interstitial oxygen in low-density amorphous InGaZnO$_4$ (5.24 g/cm³) (site with a peroxide local minimum at q = 0, O–cation distances 2.18 Å (In) and 2.21 Å (In) at one end, 1.96 Å (Ga) and 2.22 Å (In) at the other) was studied in hybrid DFT (HSE06) (remark: a learned potential made the glass; not checked against measurements, and a related check on crystals missed; a single hole may be bound too weakly; one site in one model; a lower form of another sort isn't counted), where its (0/-) level's depth below the conduction band minimum equals 0.84 eV, its (-/2-) level's depth below the conduction band minimum equals 1.84 eV, its (0/-) level relative to the valence band maximum equals 1.71 eV and its (-/2-) level relative to the valence band maximum equals 0.71 eV.